First-principles data

Cd2HgS2Te (I-4m2) / Stillinger-Weber (force field) / elastic constant C44: 31.57 GPa / Poisson's ratio (Hill average): 0.299 / longitudinal speed of sound in a polycrystal: 3.789 km/s / transverse speed of sound in a polycrystal: 2.029 km/s / elastic Debye temperature: 222.9 K
Ti<sub>2</sub>Ir (I4/mcm) / GGA-PBEsol / density of states within about 0.2 eV of the Fermi level: 1.381 states/eV per atom
ordered MgS<sub>0.25</sub>Se<sub>0.5</sub>Te<sub>0.25</sub> (Ama2) / HSE / density: 3.191 g/cm³ / mean distance to the nearest neighbour: 2.532 Å / lattice constant a: 8.492 Å / lattice constant b: 8.499 Å / lattice constant c: 11.96 Å
C10H10Br4N2Pt (C2/m), +1.5% shear strain between [001] and [010] / HSE06+D3 / calculated band gap: 1.76 eV
CoCu<sub>6</sub> (R-3m) / PBEsol+DMFT / calculated band gap: 0.00 eV
ZrHfSi (I4/mmm) / PET-OMat-S (machine-learned potential) / formation energy: -0.64 eV/atom
Ru<sub>3</sub>Co<sub>2</sub>Si<sub>5</sub> (R-3m) / N12 (remark: doubtful: it includes the strain energy of another functional's geometry) / formation energy: -0.68 eV/atom
HfNbS<sub>3</sub>Te (P3m1), +0.75% uniaxial strain along [1-100] / r2SCAN+rVV10 / mean transverse strain: -0.155 %